Computed values

| Crystal | Space group | Theory | Remark | Result | experimental value |
|---|---|---|---|---|---|
| HfNb3O8 | Pmmm | PET-OMat-S (machine-learned potential) | - | modulus of rigidity (Hill average) 94.32 GPa; VRH Young's modulus 247.0 GPa; Γ-point frequency of the computational cell's topmost phonon branch 751.8 cm^-1; VRH Poisson's ratio 0.309; longitudinal sound velocity v_l (polycrystalline) 7.251 km s⁻¹; polycrystalline transverse sound velocity 3.808 km s⁻¹ | - |
| W2S3O3 | Fmmm | PET-MAD-S 1.6 (machine-learned potential) | - | modulus of rigidity (Hill average) 60.16 GPa; VRH Young's modulus 160.1 GPa; Γ-point frequency of the computational cell's topmost phonon branch 833.4 cm^-1; VRH Poisson's ratio 0.331; longitudinal sound velocity v_l (polycrystalline) 6.489 km s⁻¹; polycrystalline transverse sound velocity 3.264 km s⁻¹ | - |
| Cd4MgTe5 | I-4m2 | PBEsol | - | modulus of rigidity (Hill average) 13.43 GPa; VRH Young's modulus 36.27 GPa; elastic stiffness constant C11 62.74 GPa; elastic stiffness constant C12 24.35 GPa | - |
| Al3GaIn2NP5 | P31m | SevenNet-0 (machine-learned potential) | - | modulus of rigidity (Hill average) 30.31 GPa; VRH Young's modulus 80.73 GPa; elastic stiffness constant C11 121.9 GPa; elastic stiffness constant C12 64.19 GPa; elastic stiffness constant C13 54.07 GPa; elastic stiffness constant C33 131.9 GPa | - |
| GeIrNi3Si3 | Pm | SevenNet-0 (machine-learned potential) | doubtful: it relaxed to a cell whose proportions differ from the given one's by over 8% | modulus of rigidity (Hill average) 37.04 GPa; VRH Young's modulus 103.6 GPa; VRH Poisson's ratio 0.398 | - |
| AlGa2In3N6 | C2/m | PET-OMat-S (machine-learned potential) | - | modulus of rigidity (Hill average) 85.60 GPa; VRH Young's modulus 221.4 GPa; Γ-point frequency of the computational cell's topmost phonon branch 545.4 cm^-1; E_mix (ref. InAlN2 and InGaN2, both R-3m) 3.665 meV atom⁻¹ | - |
| Ge4SeTe3 | R3m | MACE-MPA-0 (machine-learned potential) | - | modulus of rigidity (Hill average) 14.71 GPa; VRH Young's modulus 38.05 GPa; elastic stiffness constant C11 70.35 GPa; elastic stiffness constant C12 20.71 GPa; elastic stiffness constant C13 22.39 GPa; elastic stiffness constant C33 29.72 GPa | - |
| PdSeS | P213 | PET-OMAD-S (machine-learned potential) | - | modulus of rigidity (Hill average) 19.02 GPa; VRH Young's modulus 53.51 GPa; Γ-point frequency of the computational cell's topmost phonon branch 301.7 cm^-1; VRH Poisson's ratio 0.406; longitudinal sound velocity v_l (polycrystalline) 4.252 km s⁻¹; polycrystalline transverse sound velocity 1.689 km s⁻¹ | - |
| manganese disulphide | P-1 | PET-OMat-S+D3(BJ) (machine-learned potential) | - | modulus of rigidity (Hill average) 33.47 GPa; VRH Young's modulus 82.37 GPa; VRH Poisson's ratio 0.231 | - |
| Al2CoNi | P21 | EAM (force field) | - | modulus of rigidity (Hill average) 74.97 GPa; VRH Young's modulus 196.9 GPa; VRH Poisson's ratio 0.313; longitudinal sound velocity v_l (polycrystalline) 6.732 km s⁻¹; polycrystalline transverse sound velocity 3.510 km s⁻¹; θ_D from elastic constants 515.0 K | - |
| Ge4HfO16SiSn2 | P1 | MACE-MPA-0 (machine-learned potential) | - | modulus of rigidity (Hill average) 18.05 GPa; VRH Young's modulus 39.33 GPa; Γ-point frequency of the computational cell's topmost phonon branch 987.7 cm^-1 | - |
| AgCo4CuNa2O8 | P-1 | PET-OMAD-S (machine-learned potential) | - | modulus of rigidity (Hill average) 46.36 GPa; VRH Young's modulus 124.4 GPa; Γ-point frequency of the computational cell's topmost phonon branch 583.3 cm^-1; E_mix (ref. NaAgCo2O4 and NaCuCo2O4, both C2/m) 9.187 meV atom⁻¹; VRH Poisson's ratio 0.342; longitudinal sound velocity v_l (polycrystalline) 5.539 km s⁻¹ | - |
| CdMg2O4Zn | R3m | MACE-MPA-0+D3(BJ) (machine-learned potential) | - | modulus of rigidity (Hill average) 77.01 GPa; VRH Young's modulus 199.2 GPa; elastic stiffness constant C11 268.2 GPa; elastic stiffness constant C12 105.7 GPa; elastic stiffness constant C13 101.1 GPa; elastic stiffness constant C33 295.0 GPa | - |
| Ge3SiSn2 | P3m1 | PET-MAD-S 1.6 (machine-learned potential) | - | modulus of rigidity (Hill average) 30.20 GPa; VRH Young's modulus 76.75 GPa; elastic stiffness constant C11 100.0 GPa; elastic stiffness constant C12 37.30 GPa; elastic stiffness constant C13 30.01 GPa; elastic stiffness constant C33 107.2 GPa | - |
| HgSe2Zn | P3m1 | Stillinger-Weber (force field) | - | modulus of rigidity (Hill average) 22.50 GPa; VRH Young's modulus 59.87 GPa; elastic stiffness constant C11 100.4 GPa; elastic stiffness constant C12 47.17 GPa; elastic stiffness constant C13 38.56 GPa; elastic stiffness constant C33 84.46 GPa | - |
| Cd3Se2Te2Zn | Cmm2 | r2SCAN | - | modulus of rigidity (Hill average) 16.82 GPa; VRH Young's modulus 45.17 GPa; VRH Poisson's ratio 0.343; longitudinal sound velocity v_l (polycrystalline) 3.543 km s⁻¹; polycrystalline transverse sound velocity 1.733 km s⁻¹; θ_D from elastic constants 186.0 K | - |
| Cd4SSeTe2 | Pmm2 | MACE-MPA-0 (machine-learned potential) | - | modulus of rigidity (Hill average) 13.45 GPa; VRH Young's modulus 36.16 GPa; VRH Poisson's ratio 0.344; longitudinal sound velocity v_l (polycrystalline) 3.281 km s⁻¹; polycrystalline transverse sound velocity 1.598 km s⁻¹; θ_D from elastic constants 168.1 K | - |
| Al5As3PSb | Cm | PET-OMAD-S (machine-learned potential) | - | modulus of rigidity (Hill average) 35.13 GPa; VRH Young's modulus 89.46 GPa; VRH Poisson's ratio 0.273; H_V (empirical estimate) 5.305 GPa; longitudinal sound velocity v_l (polycrystalline) 5.571 km s⁻¹; polycrystalline transverse sound velocity 3.112 km s⁻¹ | - |
| FeNi3B4 | Pm | PET-OMat-S (machine-learned potential) | - | modulus of rigidity (Hill average) 116.9 GPa; VRH Young's modulus 305.4 GPa; Γ-point frequency of the computational cell's topmost phonon branch 762.4 cm^-1; E_mix (ref. FeB and NiB, both Pnma) -13.41 meV atom⁻¹ | - |
| GeHfN8Si3Sn | Pm | PET-MAD-S 1.6+D3(BJ) (machine-learned potential) | - | modulus of rigidity (Hill average) 60.33 GPa; VRH Young's modulus 158.1 GPa; Γ-point frequency of the computational cell's topmost phonon branch 1056 cm^-1; E_mix (ref. Sn2GeSi3N8 and Hf2GeSi3N8, both Pm) 9.892 meV atom⁻¹ | - |
| Si2TiZr | Pm | MACE-MPA-0 (machine-learned potential) | - | modulus of rigidity (Hill average) 93.28 GPa; VRH Young's modulus 230.8 GPa; VRH Poisson's ratio 0.237 | - |
| Ba3I4O2Sr | Cm | MACE-MPA-0 (machine-learned potential) | - | modulus of rigidity (Hill average) 8.65 GPa; VRH Young's modulus 23.03 GPa; Γ-point frequency of the computational cell's topmost phonon branch 393.1 cm^-1; E_mix (ref. Sr2OI2 and Ba2OI2, both Ibam) 4.742 meV atom⁻¹; VRH Poisson's ratio 0.332; longitudinal sound velocity v_l (polycrystalline) 2.686 km s⁻¹ | - |
| YScSi2O7 | C2 | MACE-MPA-0 (machine-learned potential) | - | modulus of rigidity (Hill average) 63.60 GPa; VRH Young's modulus 165.9 GPa; E_mix (ref. Sc2Si2O7 and Y2Si2O7, both C2/m) -0.011 meV atom⁻¹; VRH Poisson's ratio 0.304; longitudinal sound velocity v_l (polycrystalline) 7.880 km s⁻¹; polycrystalline transverse sound velocity 4.181 km s⁻¹ | - |
| MgTiSnO5 | Cmc21 | rigid-ion Morse (force field) | - | modulus of rigidity (Hill average) 74.23 GPa; VRH Young's modulus 192.3 GPa; Γ-point frequency of the computational cell's topmost phonon branch 849.1 cm^-1; E_mix (ref. MgTi2O5 and MgSn2O5, both Cmcm) 10.45 meV atom⁻¹; VRH Poisson's ratio 0.296; longitudinal sound velocity v_l (polycrystalline) 7.478 km s⁻¹ | - |
| Al8C4O3S | R3m | MACE-MPA-0 (machine-learned potential) | doubtful: it relaxed to a cell whose proportions differ from the given one's by over 8% | modulus of rigidity (Hill average) 37.15 GPa; VRH Young's modulus 94.28 GPa; elastic stiffness constant C11 264.9 GPa; elastic stiffness constant C12 131.3 GPa; elastic stiffness constant C13 22.88 GPa; elastic stiffness constant C33 34.69 GPa | - |
| GePd2Si | P21 | PET-OMAD-S (machine-learned potential) | doubtful: it relaxed to a cell whose proportions differ from the given one's by over 8% | modulus of rigidity (Hill average) 30.29 GPa; VRH Young's modulus 84.96 GPa; Γ-point frequency of the computational cell's topmost phonon branch 329.2 cm^-1; E_mix (ref. PdSi and PdGe, both P213) -3.248 meV atom⁻¹; VRH Poisson's ratio 0.402; longitudinal sound velocity v_l (polycrystalline) 4.586 km s⁻¹ | - |
| O4PbSn3 | I4mm | PBE+D3(BJ) | - | modulus of rigidity (Hill average) 21.33 GPa; VRH Young's modulus 54.26 GPa; E_mix (ref. PbO and SnO, both P4/nmm) -10.55 meV atom⁻¹ | - |
| WMo7N8 | Pmm2 | MACE-MPA-0 (machine-learned potential) | - | modulus of rigidity (Hill average) 209.8 GPa; VRH Young's modulus 538.5 GPa; VRH Poisson's ratio 0.283 | - |
| Ca3Hg2Sn2Sr | P-4m2 | BLYP | - | modulus of rigidity (Hill average) 23.48 GPa; VRH Young's modulus 56.86 GPa; Γ-point frequency of the computational cell's topmost phonon branch 167.9 cm^-1; E_mix (ref. Sr2HgSn and Ca2HgSn, both Fm-3m) 8.132 meV atom⁻¹; VRH Poisson's ratio 0.211; longitudinal sound velocity v_l (polycrystalline) 3.364 km s⁻¹ | - |
| BiBrCdO2 | P21/m | PBE+D3(BJ) | - | modulus of rigidity (Hill average) 17.15 GPa; VRH Young's modulus 45.69 GPa; VRH Poisson's ratio 0.332; longitudinal sound velocity v_l (polycrystalline) 3.097 km s⁻¹; polycrystalline transverse sound velocity 1.552 km s⁻¹; θ_D from elastic constants 190.3 K | - |
| rock-salt ZnO | Fm-3m | LDA | - | modulus of rigidity (Hill average) 94.60 GPa; VRH Young's modulus 248.5 GPa; elastic stiffness constant C11 336.5 GPa; elastic stiffness constant C12 164.8 GPa; elastic stiffness constant C44 101.0 GPa; VRH Poisson's ratio 0.314 | ZnO (P63mc): Young's modulus 127 GPa (ceramic, 298 K, extrapolated to zero porosity), Poisson's ratio 0.34; ZnO (hexagonal, P63mc): shear modulus 45 GPa (polycrystal, 293 K) |
| Al3InN4 | P-43m | r2SCAN | - | modulus of rigidity (Hill average) 104.9 GPa; VRH Young's modulus 265.8 GPa; E_mix (ref. AlN and InN, both F-43m) 59.32 meV atom⁻¹; VRH Poisson's ratio 0.267; H_V (empirical estimate) 15.84 GPa; longitudinal sound velocity v_l (polycrystalline) 8.550 km s⁻¹ | - |